Computed values

| compound | space group | case | theory | result | measured |
|---|---|---|---|---|---|
| TaNbO5 | Pmn21 | - | DFT (PBE) | lattice parameter along the a axis 3.858 Å; lattice parameter b 3.951 Å; cell parameter along the c axis 13.06 Å | - |
| Ga2CO | P3m1 | - | DFT (PBE) | lattice parameter along the a axis 3.336 Å; cell parameter along the c axis 5.310 Å; mass per unit volume 5.432 g/cm3; average nearest-neighbor distance 1.990 Å; closest atom–atom distance 1.956 Å | - |
| face-centered cubic cobalt | - | Zn at a substitutional site (ZnCo), 1 in 27 | r2SCAN meta-GGA | lattice parameter along the a axis 3.518 Å; average distance from the impurity site to the 12 nearest atoms 2.521 Å; relative change in volume per atom 0.618 % | - |
| tantalum ditelluride | - | ultrathin sheet | DFT (PBEsol) | lattice parameter along the a axis 3.617 Å; average nearest-neighbor distance 2.779 Å; thickness excluding van der Waals radii 3.669 Å; average distance from Te to its 3 nearest neighbors 2.779 Å | - |
| Sc2AlN3 | P2/m | - | DFT (PBE) | lattice parameter along the a axis 5.393 Å; lattice parameter b 3.103 Å; cell parameter along the c axis 7.598 Å | - |
| ordered W0.8Mo0.2C | Cm | - | r2SCAN meta-GGA | lattice parameter along the a axis 7.596 Å; lattice parameter b 2.916 Å; cell parameter along the c axis 9.895 Å | - |
| In2Te5 | Cmc21 | - | PBE+D3(BJ) | lattice parameter along the a axis 4.308 Å; lattice parameter b 16.24 Å; cell parameter along the c axis 13.28 Å | - |
| ordered Ga0.5Al0.5Se0.75S0.25 | P3m1 | Bi on the Se site (BiSe) (site 5 of 6), 1 in 18 | PBE+D3(BJ) | lattice parameter along the a axis 3.705 Å; cell parameter along the c axis 32.33 Å; average distance from the impurity site to the 3 nearest atoms 2.736 Å; relative change in volume per atom 1.265 % | - |
| Zn5YCd2O8 | P1 | far pair | DFT (PBE) | lattice parameter along the a axis 6.503 Å; lattice parameter b 6.862 Å; cell parameter along the c axis 10.69 Å; minimum distance between the two yttrium atoms 5.761 Å | - |
| wurtzite cadmium selenide | P63mc | - | DFT (PBEsol) | lattice parameter along the a axis 4.308 Å; cell parameter along the c axis 7.031 Å; mass per unit volume 5.625 g/cm3; average nearest-neighbor distance 2.636 Å; closest atom–atom distance 2.636 Å | a = 6.05 Å, density = 5.67 g/cm³ (hexagonal) |
| ordered Mg0.75Zn0.25Te | P-43m | - | r2SCAN meta-GGA | lattice parameter along the a axis 6.375 Å | - |
| BiZn | Pbca | - | DFT (PBEsol) | lattice parameter along the a axis 6.378 Å; lattice parameter b 7.946 Å; cell parameter along the c axis 8.294 Å; mass per unit volume 8.670 g/cm3; average nearest-neighbor distance 2.686 Å; closest atom–atom distance 2.642 Å | - |